{"compound": "ZrHfO₄", "space_group": "P1̄, triclinic", "system": "aluminum-on-hafnium substitution (Al_Hf), ordered structure, atoms exchanged with the bulk elements", "method": "rev-vdW-DF2 with HSE06 band edges", "remark": "not checked against measurements", "formation energy ΔE_f with the Fermi level at the center of the bandgap [eV]": 3.31, "favored charge state for the Fermi level at the gap center [e]": -1}
{"compound": "amorphous SiO₂ with 4.1 OH/nm²", "system": "band of the C-H stretch of CH2 bonded to C and N (the lower in wavenumber of 2 such; one mode per cell) at the reacting site after the step O-H* + O-Hf(NEtMe)3* → (O)2Hf(NEtMe)2* + HNEtMe (earlier: Hf(NEtMe)4 binds at O-H and loses NEtMe as HNEtMe), lateral cell size 1.5 nm²", "method": "rev-vdW-DF2", "remark": "not checked against measurements; one small patch, and a learned potential made the glass; the product may have lower forms", "out-of-plane IR intensity per cell [km/mol]": 43}
{"compound": "clean Si(111)-2×2 adatom surface", "system": "reaction Si2H6(g) → SiH3* + SiH3* (dissociative adsorption; SiH3 goes to the Si adatom and SiH3 to the Si rest atom) at an adatom and the nearest rest atom (bare Si and bare Si), 1.54 nm² slab cell", "method": "rev-vdW-DF2//r²SCAN+rVV10", "remark": "not checked against measurements", "energy of adsorption before reaction, with negative values for bound states [eV]": -0.39, "reaction energy from separated reactants to product [eV]": -1.97}
{"compound": "free pair of neutral chlorine and tantalum atoms", "system": "for the lowest-energy unrestricted determinant found", "method": "scalar-relativistic Hartree-Fock", "remark": "unlike r2SCAN's", "net unpaired electron count at an internuclear distance of 1.2 Å": 2, "net unpaired electron count at an internuclear distance of 1.3 Å": 2, "net unpaired electron count at an internuclear distance of 1.4 Å": 2, "net unpaired electron count at an internuclear distance of 1.5 Å": 2, "net unpaired electron count at an internuclear distance of 1.6 Å": 2, "net unpaired electron count at an internuclear distance of 1.8 Å": 2}
{"compound": "the gas-phase dissociative electron attachment e⁻ + Co(allyl)(CO)3 → Co(CO)3 + allyl⁻", "method": "ωB97M-V//ωB97X-D3(BJ)", "remark": "not checked against measurements; the double hybrid and the other functionals disagree", "thermochemical threshold E_th(0 K) [eV]": 1.63}
{"compound": "ZrCl₃(C₂H₄)⁺ + Cl + 2e⁻ channel in electron ionization of gaseous ZrCl₄(C₂H₄)", "method": "B2GP-PLYP-D3(BJ)//ωB97X-D3(BJ)", "remark": "not checked against measurements", "thermochemical threshold E_th(0 K) [eV]": 11.19}
{"compound": "P substituting for Ni at the (110) twin boundary in MnP-type NiSi", "system": "1.47 solute atoms per nm²", "method": "PBEsol + Landauer transport", "remark": "the same calculation in r2SCAN missed its lab check on pure metals' clean boundaries; may not be converged", "increase in resistance-area product over the clean boundary [fΩ m²]": 0.46, "AR [fΩ m²]": 1.61, "mean electron reflectance [%]": 49.8, "Landauer–Büttiker conductance per unit area [×10¹⁵ S/m²]": 0.3100}
{"compound": "bare C54-TiSi2(001)", "system": "HfCl4 adsorbed on a full inhibitor layer of butylphosphonic acid (bound by BuPO3H2 → PC4H10O3* + H*; 3.8 per nm²), 1.57 nm² cell", "method": "r²SCAN+rVV10", "remark": "the slab has a lower form", "shortest Hf–O distance between the molecule and an inhibitor (Hf in the molecule, O in the inhibitor) [Å]": 2.13, "precursor Hf height relative to the top of the undisturbed layer (highest heavy atom) [Å]": -2.1, "total Bader charge of the adsorbed molecule [e]": -0.07}
{"compound": "low-density amorphous structure of InGaZnO₄ at 4.75 grams per cubic centimetre", "system": "O atom (bonded to 1 In and 2 Zn; 3.03 Å from the defect) at an O vacancy holding one H (charge +1; as H on metal; the missing O was bonded to 2 In and 1 Zn; nearest metals In at 2.1 Å, Zn at 2.5 Å, In at 2.6 Å, Zn at 2.9 Å and Zn at 3.7 Å)", "method": "LAK on r²SCAN geometries", "remark": "such values missed their lab check; a learned potential made the glass", "¹⁷O quadrupole coupling constant (C_Q) [MHz]": 4.75}
{"compound": "amorphous In-Ga-Zn oxide (In:Ga:Zn = 1:2:1)", "system": "O atom (neighbours Ga at 1.86 Å (which has 3 O), Zn at 1.96 Å (4 O), In at 2.17 Å (6 O); 3.42 Å from the defect) at an O vacancy holding one H (charge 0; as H on metal; the missing O was bonded to 2 In and 1 Ga; nearest metals Zn at 1.7 Å, Ga at 1.9 Å, In at 2.4 Å, In at 2.5 Å and In at 3.8 Å)", "method": "r²SCAN", "remark": "not checked against measurements; a learned potential made the glass; it may ionize in a larger cell; this form is never the stable one in HSE06", "¹⁷O isotropic hyperfine coupling constant [MHz]": -79.0, "¹⁷O hyperfine principal value (smallest in magnitude) [MHz]": -68.0, "¹⁷O HFC tensor principal value of intermediate magnitude [MHz]": -68.0, "largest-magnitude ¹⁷O A-tensor principal component [MHz]": -101}
{"compound": "ZB GaAs", "system": "chromium-on-gallium substitution (Cr_Ga), using elemental reference phases for the atomic chemical potentials", "method": "rev-vdW-DF2 with HSE06 band edges", "remark": "not checked against measurements", "formation energy ΔE_f with the Fermi level at the center of the bandgap [eV]": 1.79, "favored charge state for the Fermi level at the gap center [e]": 0.00}
{"compound": "C54 TiSi2(001) / 7 atomic planes of Ti-terminated rock-salt TiN(111) / C54 TiSi2(001) junction", "system": "stack order bottom-up, domain matching of 3:7:3 surface cells, strains within 3%, in-plane rotations of close-packed directions of 18° and 18° across successive interfaces, axis convention a < b < c", "method": "RPBE", "remark": "the same calculation in r2SCAN missed its lab check; an idealized interface", "work of adhesion between TiN and upper TiSi₂ [J m-2]": 3.35}
{"compound": "a-In–Ga–Zn–O with cation ratio In:Ga:Zn = 5:1:6", "system": "O atom (neighbours Zn at 1.91 Å (which has 4 O), Zn at 1.92 Å (3 O), In at 2.07 Å (5 O); 2.58 Å from the defect) at interstitial H (charge 0; as H on metal; nearest metals Zn at 1.7 Å, Zn at 1.8 Å, Ga at 2.9 Å, In at 3.0 Å and Zn at 3.1 Å)", "method": "r²SCAN", "remark": "a learned potential made the glass; the structure isn't a minimum in HSE06; this form is never the stable one in HSE06", "s contribution to the local spin moment in the PAW sphere [electrons]": 0.002, "p contribution to the atom's net spin in its projector augmented-wave (PAW) sphere [electrons]": 0.090}
{"compound": "bare Ru(0001)", "system": "reaction CoCp(CO)2 → C7H4CoO2* + H* (by C-H scission; CoCp(CO)2 = dicarbonyl(cyclopentadienyl)cobalt) at a full inhibitor layer of acetylacetone (enol) (bound by Hacac → C5H7O2* + ½ H2; 2.5 per nm²), 1.57 nm² cell, gas at 10 Pa", "method": "transition-state theory on rev-vdW-DF2//r²SCAN+rVV10", "remark": "not checked against measurements; assumes that the H is carried off; the inhibitors move aside, over an unknown barrier; with estimated vibrations", "log10 of the site-normalised net rate (s⁻¹) at 150 °C, parallel reactions not considered": -6.6, "log10 of the site-normalised net rate (s⁻¹) at 250 °C, parallel reactions not considered": -5.6, "log10 of the site-normalised net rate (s⁻¹) at 350 °C, parallel reactions not considered": -5.0}
{"compound": "amorphous In-Ga-Zn oxide (In:Ga:Zn = 2:2:1)", "system": "In atom (bonded to 5 O; to 6 O without the defect; 3.18 Å from the defect) at interstitial H (charge -1; as H on metal; nearest metals Ga at 1.7 Å, Zn at 1.7 Å, In at 3.0 Å, Ga at 3.0 Å and In at 3.2 Å)", "method": "HSE06 on r²SCAN geometries", "remark": "such values missed their lab check, which had only other elements; a learned potential made the glass; usually not the lowest form at this charge; includes a lasting rearrangement of the glass", "¹¹⁵In NQCC (C_Q) [MHz]": -210}
{"compound": "non-crystalline In-Zn oxide of metal composition In:Zn = 1:3", "system": "O atom (bonded to 1 In and 3 Zn; 3.28 Å from the defect) (the lower in shift of 2 such) at an O vacancy holding one H (charge -1; as H on metal; the missing O was bonded to 4 Zn; nearest metals Zn at 1.3 Å, Zn at 1.7 Å, Zn at 1.7 Å, Zn at 2.8 Å and In at 3.3 Å)", "method": "r²SCAN", "remark": "not checked against measurements; a learned potential made the glass; it may ionize in a larger cell; metals trap two of the electrons, and in HSE06 such forms are almost never as stable as charge +1; includes a lasting rearrangement of the glass; without the cell's charged background, about 0.2 eV higher per unit of positive charge; with the core hole its sign may differ", "O 1s binding energy shift in the initial-state approximation, relative to the O mean in the pristine film [eV]": -0.46, "change in the atom's initial-state O 1s binding energy on introducing the defect [eV]": -0.08}
{"compound": "Be-doped wurtzite ZnO with Be on 4.17% of cation sites", "system": "0 GPa, one Zn₄₆Be₂O₄₈ quasirandom supercell, lowest of the unconstrained ferroelectric switching paths found, 48 formula units", "method": "r²SCAN", "remark": "not checked against measurements", "ferroelectric switching barrier [meV per formula unit]": 56.7}
{"compound": "Si₂H₆* on F-precovered Ir(111), 7.8 F nm⁻²", "system": "simulation cell of 1.03 nm² in the surface plane", "method": "RPBE//rev-vdW-DF2", "remark": "the same calculation in rev-vdW-DF2 missed its lab check on clean surfaces; an adsorbed state may be short-lived; only a state on top of the layer, and a chemisorbed one may have been missed; it may split as it lands", "adsorption energy E_ads (negative = bound) [eV]": 0.11}
{"compound": "transition state in the aqueous cleavage of the Si-H bond of Si(SiH3)(SnH3)(OH)-H (a cluster model of SiGeSn) by water", "system": "3 further explicit waters, in pure water, direct path with no adduct; at this point: Si-O forms, Si-H breaks and 3 H transfers", "method": "ωB97M-V/SMD//B3LYP-D4", "bond order (Wiberg) of the Si–H linkage to the departing fragment": 0.45, "net atomic charge of the silicon centre from intrinsic atomic orbitals [e]": 0.90, "IAO partial charge of the leaving hydrogen atom [e]": -0.29, "Wiberg bond index of the forming Si–O bond": 0.68}
{"compound": "gaseous AsHPh", "system": "name: hydrido(phenyl)arsenic", "method": "ωB97M-V//ωB97X-D3(BJ)", "E(cation//cation) − E(cation//neutral) [eV]": -0.12, "anion energy change on optimisation from the neutral molecule's geometry [eV]": -0.02}
{"compound": "Cl-substituted 2H-MoSe₂ (P63/mmc, 2.08% of Se replaced, N_Cl = 6.7×10²⁰ cm⁻³)", "system": "undoped r2SCAN+rVV10 cell shape and volume, layered bulk with periodically placed neutral dopants", "method": "r²SCAN on r²SCAN+rVV10 geometries", "remark": "the same calculation in HSE06 missed its lab check", "spin-orbit correction to the optical effective mass m*_opt in a rigid-band model of the pristine host at equal electron density [%]": 0.0}
{"compound": "gas-phase reaction Ta((CH3)3CN)(N(CH3)2)3 → Ta(CH3C(CH3)N)(N(CH3)2)3 + CH3", "method": "r²SCAN-D4//PBE0-D3(BJ)", "remark": "not checked against measurements", "Δ_rH(298 K) [kJ/mol]": 266.7}
{"compound": "gas-phase reaction SiH3CH3 → CH3 + SiH3", "method": "optB88-vdW//PBE0-D3(BJ)", "remark": "not checked against measurements", "Δ_rH(298 K) [kJ/mol]": 352.9}
{"compound": "F⁻-induced Sn–O bond scission in the SnO₂ model cluster Sn(OH)₂F-OSn(OH)₃ in water", "system": "extra explicit waters: 3, etchant: 1 M, path: new group binds to the metal first", "method": "LC-ωPBE-D3(BJ)/SMD//B3LYP-D4", "remark": "this method missed its lab check; the metal has fewer neighbors than in many solids, so may react far more easily than its film; the metal may hold too few waters; ωB97M-V's barriers on metals are below measured ones; forms with a further bridge, which can be much lower, were left out", "Δ‡G at 25 °C (greatest increase from the reactants or any preceding local minimum) [kJ/mol]": 54.7, "log10 of the Eyring rate constant per bond (s⁻¹) at 25 °C and 1 M etchant": 3.2}
{"compound": "polar orthorhombic (Pca21) Hf0.5Zr0.5O2 with Ga on 6.25% of the cation sites and Ta on 6.25% of the cation sites", "system": "stress-free, one quasi-random Hf14Zr14Ga2Ta2O64 cell, uniform polarization reversal through the tetragonal structure", "method": "r²SCAN", "remark": "not checked against measurements", "ferroelectric switching barrier [meV per formula unit]": 37.1, "energy of the switched state referenced to the as-built state, dopants staying on the same sites [meV per formula unit]": 2.7, "half of the polarisation reversal 2P_s along the c-axis [μC/cm2]": 47.0}
{"compound": "wurtzite GaN", "space_group": "P63mc", "system": "Co on Ga's site, charge -1, 3 unpaired electrons, no free-carrier scattering, 1e20 defects/cm³, 300 K, relaxation-time approximation", "method": "r²SCAN + T-matrix and Boltzmann transport", "remark": "this method missed its lab check on dopants that give free carriers; the defect's scattering is probably a little low; leaves out scattering by the defect's spin or reorientation", "50% accumulation frequency of the lattice thermal conductivity [THz]": 2.8, "MFP at the 50% point of the phonon thermal conductivity accumulation function [nm]": 530}
{"compound": "the aqueous cleavage of the B-N bond of B(OH)2-NHB(NH2)2 (a cluster model of boron nitride) by H3PO4", "system": "3 further explicit waters, etchant at 1 mol/L, associative path", "method": "LC-ωPBE-D3(BJ)/SMD//B3LYP-D4", "remark": "this method missed its lab check", "ΔG(separated reactants → reactant complex) at 25 °C [kJ/mol]": 4.2, "Gibbs free energy of the first transition state (B-O bond formation) relative to the separated reactants at 25 °C [kJ/mol]": 39.9, "Gibbs free energy at 25 °C of adduct intermediate Int1 referenced to the infinitely separated reactants [kJ/mol]": 20.3, "G_rel of the 2nd TS (H transfer, 25 °C, reference: reactants at infinite separation) [kJ/mol]": 24.5, "Gibbs free energy change from the separated reactants to the second intermediate, an adduct, at 25 °C [kJ/mol]": -5.0, "G(TS3, B-N breaking) − ΣG(isolated reactants) at 25 °C [kJ/mol]": 20.5}
{"compound": "α-Ge", "system": "interstitial nickel atom (Niᵢ), at the lowest point of the migration energy curve", "method": "PBEsol", "remark": "the same calculation in r2SCAN missed its lab check", "lowest eigenvalue of the elastic dipole tensor in charge state 0 (positive for lattice expansion) [eV]": 2.3, "intermediate eigenvalue of the elastic dipole tensor in charge state 0 (positive for lattice expansion) [eV]": 2.3, "largest eigenvalue of the defect force-dipole tensor at charge 0 (positive when the defect expands the lattice) [eV]": 5.0}
{"compound": "bare β-Si₃N₄ (0001) surface", "system": "C atom (bonded to 3 H and N; one of 8 alike) of intact adsorbed Hf(NMe2)4, surface coverage 0.67 nm⁻²", "method": "PBEsol ΔSCF on r²SCAN+rVV10 geometries", "remark": "its lab check passed, but had no case like this; the surface is metastable, as it has a lower form; partly dissociated, with a bond stretched by over 18%", "carbon 1s ionisation energy referred to the adsorbate-free surface's vacuum level after calibration against a single measured line [eV]": 291.23}
{"compound": "Al2O3 on As-terminated In0.5Ga0.5As(001)", "system": "As atom (bonded to 1 Ga at 2.49 Å, 1 As at 2.50 Å and 1 In at 2.63 Å; 0.0 Å from the defect's centre; 1.0 Å into the In0.5Ga0.5As from the interface) at an As dangling bond (backed by one As, one Ga and one In) (charge -1; 1.0 Å into the In0.5Ga0.5As from the interface) in a stack", "method": "r²SCAN ΔSCF on HSE06 geometries", "remark": "atoms' shifts narrowly missed their lab check; one small model of the interface; the alloy is an ordered stand-in", "ΔE_B(As 3d) relative to the same atom in the defect-free system [eV]": -1.23}
{"compound": "Zr4Al3", "space_group": "P6/mmm", "system": "0.2 at.% excess Al", "method": "PBEsol + dilute-defect thermodynamics", "remark": "the same calculation in r2SCAN missed its lab check on diffusion in compounds; a lower path may exist", "in-plane (⟂ c) effective diffusion activation energy at 300 °C, Zr vacancy mechanism, including formation and migration terms [eV]": 4.44, "effective activation energy for Al interstitial-mediated diffusion in the basal plane at 300 °C (formation + migration) [eV]": 3.51, "effective activation energy for Zr interstitial-mediated diffusion in the basal plane at 300 °C (formation + migration) [eV]": 5.54}
{"compound": "BuPO3H2 adsorbed on bare β-Mo2N(001)", "system": "coverage 0.69 per nm², intact", "method": "r²SCAN+rVV10", "remark": "partly dissociated, with a bond stretched by over 18%; the surface is metastable, as it has a lower form; at best metastable, as a reacted form is lower in r2SCAN+rVV10", "shortest bond from adsorbate P to surface Mo [Å]": 2.63, "shortest bond from adsorbate O to surface Mo [Å]": 2.06, "largest adsorption-induced change in P-O bond length [Å]": 0.323, "largest adsorption-induced change in P-C bond length [Å]": 0.049}